{"formula": "gaseous COCl2", "case": "name: carbonyl chloride", "xc": "binary-encounter-Bethe (BEB) theory on Hartree-Fock orbitals with an ωB97M-V threshold", "remark": "not checked against measurements", "total electron-impact ionization cross section at 100 eV [Å²]": 8.24, "total electron-impact ionization cross section at 200 eV [Å²]": 6.72, "total electron-impact ionization cross section at 500 eV [Å²]": 4.01, "total electron-impact ionization cross section at 1000 eV [Å²]": 2.45}
{"formula": "gaseous PbF3", "case": "name: lead trifluoride", "xc": "binary-encounter-Bethe (BEB) theory on Hartree-Fock orbitals with an ωB97M-V threshold", "remark": "not checked against measurements; too low, as an outer core shell is left out", "total electron-impact ionization cross section at 100 eV [Å²]": 5.82, "total electron-impact ionization cross section at 200 eV [Å²]": 5.27, "total electron-impact ionization cross section at 500 eV [Å²]": 3.45, "total electron-impact ionization cross section at 1000 eV [Å²]": 2.19}
{"formula": "gaseous SiH2ClBr", "case": "name: bromochlorosilane", "xc": "binary-encounter-Bethe (BEB) theory on Hartree-Fock orbitals with an ωB97M-V threshold", "remark": "not checked against measurements", "total electron-impact ionization cross section at 100 eV [Å²]": 10.0, "total electron-impact ionization cross section at 200 eV [Å²]": 7.56, "total electron-impact ionization cross section at 500 eV [Å²]": 4.25, "total electron-impact ionization cross section at 1000 eV [Å²]": 2.53}
{"formula": "gaseous ReF5", "case": "name: rhenium pentafluoride", "xc": "binary-encounter-Bethe (BEB) theory on Hartree-Fock orbitals with an ωB97M-V threshold", "remark": "not checked against measurements; Hartree-Fock's electronic state may differ from DFT's", "total electron-impact ionization cross section at 100 eV [Å²]": 8.19, "total electron-impact ionization cross section at 200 eV [Å²]": 7.79, "total electron-impact ionization cross section at 500 eV [Å²]": 5.29, "total electron-impact ionization cross section at 1000 eV [Å²]": 3.41}
{"formula": "gaseous NHCl2", "case": "name: dichloroamine", "xc": "binary-encounter-Bethe (BEB) theory on Hartree-Fock orbitals with an ωB97M-V threshold", "remark": "not checked against measurements", "total electron-impact ionization cross section at 100 eV [Å²]": 8.04, "total electron-impact ionization cross section at 200 eV [Å²]": 6.36, "total electron-impact ionization cross section at 500 eV [Å²]": 3.71, "total electron-impact ionization cross section at 1000 eV [Å²]": 2.24}
{"formula": "gaseous RhF2(NH2)", "case": "name: amidodifluororhodium", "xc": "binary-encounter-Bethe (BEB) theory on Hartree-Fock orbitals with an ωB97M-V threshold", "remark": "not checked against measurements; Hartree-Fock's electronic state may differ from DFT's; a ground state's spin is unsure", "total electron-impact ionization cross section at 100 eV [Å²]": 8.91, "total electron-impact ionization cross section at 200 eV [Å²]": 7.95, "total electron-impact ionization cross section at 500 eV [Å²]": 5.15, "total electron-impact ionization cross section at 1000 eV [Å²]": 3.25}
{"formula": "gaseous SeO2Cl", "case": "name: chlorodioxoselenium", "xc": "binary-encounter-Bethe (BEB) theory on Hartree-Fock orbitals with an ωB97M-V threshold", "remark": "not checked against measurements; its ionization threshold is unsure", "total electron-impact ionization cross section at 100 eV [Å²]": 8.14, "total electron-impact ionization cross section at 200 eV [Å²]": 6.76, "total electron-impact ionization cross section at 500 eV [Å²]": 4.10, "total electron-impact ionization cross section at 1000 eV [Å²]": 2.52}
{"formula": "gaseous MoSF4", "case": "name: tetrafluorosulfidomolybdenum", "xc": "binary-encounter-Bethe (BEB) theory on Hartree-Fock orbitals with an ωB97M-V threshold", "remark": "not checked against measurements; Hartree-Fock's electronic state may differ from DFT's", "total electron-impact ionization cross section at 100 eV [Å²]": 9.87, "total electron-impact ionization cross section at 200 eV [Å²]": 8.83, "total electron-impact ionization cross section at 500 eV [Å²]": 5.73, "total electron-impact ionization cross section at 1000 eV [Å²]": 3.62}
{"formula": "gaseous NFCl", "case": "name: chlorofluoronitrogen", "xc": "binary-encounter-Bethe (BEB) theory on Hartree-Fock orbitals with an ωB97M-V threshold", "remark": "not checked against measurements", "total electron-impact ionization cross section at 100 eV [Å²]": 5.28, "total electron-impact ionization cross section at 200 eV [Å²]": 4.51, "total electron-impact ionization cross section at 500 eV [Å²]": 2.80, "total electron-impact ionization cross section at 1000 eV [Å²]": 1.74}
{"formula": "gaseous SiH3(nBu)", "case": "name: butylsilane", "xc": "binary-encounter-Bethe (BEB) theory on Hartree-Fock orbitals with an ωB97M-V threshold", "remark": "not checked against measurements", "total electron-impact ionization cross section at 100 eV [Å²]": 14.3, "total electron-impact ionization cross section at 200 eV [Å²]": 11.1, "total electron-impact ionization cross section at 500 eV [Å²]": 6.41, "total electron-impact ionization cross section at 1000 eV [Å²]": 3.85}
{"formula": "gaseous GeHMe3", "case": "name: trimethylgermane", "xc": "binary-encounter-Bethe (BEB) theory on Hartree-Fock orbitals with an ωB97M-V threshold", "remark": "not checked against measurements", "total electron-impact ionization cross section at 100 eV [Å²]": 12.3, "total electron-impact ionization cross section at 200 eV [Å²]": 9.50, "total electron-impact ionization cross section at 500 eV [Å²]": 5.43, "total electron-impact ionization cross section at 1000 eV [Å²]": 3.26}
{"formula": "gaseous InCl2Br", "case": "name: bromodichloroindium", "xc": "binary-encounter-Bethe (BEB) theory on Hartree-Fock orbitals with an ωB97M-V threshold", "remark": "not checked against measurements", "total electron-impact ionization cross section at 100 eV [Å²]": 12.6, "total electron-impact ionization cross section at 200 eV [Å²]": 9.98, "total electron-impact ionization cross section at 500 eV [Å²]": 5.90, "total electron-impact ionization cross section at 1000 eV [Å²]": 3.60}
{"formula": "gaseous N(OH)", "case": "name: hydroxonitrogen", "xc": "binary-encounter-Bethe (BEB) theory on Hartree-Fock orbitals with an ωB97M-V threshold", "remark": "not checked against measurements", "total electron-impact ionization cross section at 100 eV [Å²]": 3.30, "total electron-impact ionization cross section at 200 eV [Å²]": 2.88, "total electron-impact ionization cross section at 500 eV [Å²]": 1.82, "total electron-impact ionization cross section at 1000 eV [Å²]": 1.13}
{"formula": "gaseous MnF2", "case": "name: manganese difluoride", "xc": "binary-encounter-Bethe (BEB) theory on Hartree-Fock orbitals with an ωB97M-V threshold", "remark": "not checked against measurements; Hartree-Fock's electronic state may differ from DFT's", "total electron-impact ionization cross section at 100 eV [Å²]": 4.95, "total electron-impact ionization cross section at 200 eV [Å²]": 4.70, "total electron-impact ionization cross section at 500 eV [Å²]": 3.23, "total electron-impact ionization cross section at 1000 eV [Å²]": 2.10}
{"formula": "gaseous OsF3", "case": "name: osmium trifluoride", "xc": "binary-encounter-Bethe (BEB) theory on Hartree-Fock orbitals with an ωB97M-V threshold", "remark": "not checked against measurements; Hartree-Fock's electronic state may differ from DFT's", "total electron-impact ionization cross section at 100 eV [Å²]": 7.05, "total electron-impact ionization cross section at 200 eV [Å²]": 6.46, "total electron-impact ionization cross section at 500 eV [Å²]": 4.27, "total electron-impact ionization cross section at 1000 eV [Å²]": 2.72}
{"formula": "gaseous MeCH=NH", "case": "name: ethanimine", "xc": "binary-encounter-Bethe (BEB) theory on Hartree-Fock orbitals with an ωB97M-V threshold", "remark": "not checked against measurements", "total electron-impact ionization cross section at 100 eV [Å²]": 7.03, "total electron-impact ionization cross section at 200 eV [Å²]": 5.66, "total electron-impact ionization cross section at 500 eV [Å²]": 3.35, "total electron-impact ionization cross section at 1000 eV [Å²]": 2.04}
{"formula": "gaseous InCl3(py)", "case": "name: trichloro(pyridine)indium", "xc": "binary-encounter-Bethe (BEB) theory on Hartree-Fock orbitals with an ωB97M-V threshold", "remark": "not checked against measurements", "total electron-impact ionization cross section at 100 eV [Å²]": 22.9, "total electron-impact ionization cross section at 200 eV [Å²]": 18.4, "total electron-impact ionization cross section at 500 eV [Å²]": 11.0, "total electron-impact ionization cross section at 1000 eV [Å²]": 6.71}
{"formula": "gaseous SiMe2(OH)2", "case": "name: dihydroxydimethylsilane", "xc": "binary-encounter-Bethe (BEB) theory on Hartree-Fock orbitals with an ωB97M-V threshold", "remark": "not checked against measurements", "total electron-impact ionization cross section at 100 eV [Å²]": 11.6, "total electron-impact ionization cross section at 200 eV [Å²]": 9.51, "total electron-impact ionization cross section at 500 eV [Å²]": 5.70, "total electron-impact ionization cross section at 1000 eV [Å²]": 3.48}
{"formula": "gaseous Pd(O2CH)2", "case": "name: bis(formato)palladium", "xc": "binary-encounter-Bethe (BEB) theory on Hartree-Fock orbitals with an ωB97M-V threshold", "remark": "not checked against measurements; Hartree-Fock's electronic state may differ from DFT's", "total electron-impact ionization cross section at 100 eV [Å²]": 13.2, "total electron-impact ionization cross section at 200 eV [Å²]": 11.6, "total electron-impact ionization cross section at 500 eV [Å²]": 7.38, "total electron-impact ionization cross section at 1000 eV [Å²]": 4.63}
{"formula": "gaseous GeCl3(dmae)", "case": "name: trichloro(2-dimethylaminoethoxy)germane", "xc": "binary-encounter-Bethe (BEB) theory on Hartree-Fock orbitals with an ωB97M-V threshold", "remark": "not checked against measurements", "total electron-impact ionization cross section at 100 eV [Å²]": 24.2, "total electron-impact ionization cross section at 200 eV [Å²]": 19.3, "total electron-impact ionization cross section at 500 eV [Å²]": 11.3, "total electron-impact ionization cross section at 1000 eV [Å²]": 6.86}
{"formula": "gaseous RuH2(PF3)4", "case": "name: dihydridotetrakis(trifluorophosphine)ruthenium", "xc": "binary-encounter-Bethe (BEB) theory on Hartree-Fock orbitals with an ωB97M-V threshold", "remark": "not checked against measurements; Hartree-Fock's electronic state may differ from DFT's", "total electron-impact ionization cross section at 100 eV [Å²]": 24.2, "total electron-impact ionization cross section at 200 eV [Å²]": 22.1, "total electron-impact ionization cross section at 500 eV [Å²]": 14.5, "total electron-impact ionization cross section at 1000 eV [Å²]": 9.22}
{"formula": "gaseous InCl3(NCMe)", "case": "name: (acetonitrile)trichloroindium", "xc": "binary-encounter-Bethe (BEB) theory on Hartree-Fock orbitals with an ωB97M-V threshold", "remark": "not checked against measurements", "total electron-impact ionization cross section at 100 eV [Å²]": 18.4, "total electron-impact ionization cross section at 200 eV [Å²]": 14.7, "total electron-impact ionization cross section at 500 eV [Å²]": 8.72, "total electron-impact ionization cross section at 1000 eV [Å²]": 5.32}
{"formula": "gaseous Be(OH)2", "case": "name: dihydroxoberyllium", "xc": "binary-encounter-Bethe (BEB) theory on Hartree-Fock orbitals with an ωB97M-V threshold", "remark": "not checked against measurements", "total electron-impact ionization cross section at 100 eV [Å²]": 5.29, "total electron-impact ionization cross section at 200 eV [Å²]": 4.49, "total electron-impact ionization cross section at 500 eV [Å²]": 2.79, "total electron-impact ionization cross section at 1000 eV [Å²]": 1.73}
{"formula": "gaseous OiPr", "case": "name: isopropoxyl radical", "xc": "binary-encounter-Bethe (BEB) theory on Hartree-Fock orbitals with an ωB97M-V threshold", "remark": "not checked against measurements", "total electron-impact ionization cross section at 100 eV [Å²]": 8.82, "total electron-impact ionization cross section at 200 eV [Å²]": 7.24, "total electron-impact ionization cross section at 500 eV [Å²]": 4.35, "total electron-impact ionization cross section at 1000 eV [Å²]": 2.66}